Simulation summary

HfVCo2B6 (No. 12) | r²SCAN | mean bond length between the V site and its 14 nearest neighbours: 2.409 Å
Ti3Nb2V2 (No. 12) | r²SCAN | mean bond length between the V site and its 14 nearest neighbours: 2.916 Å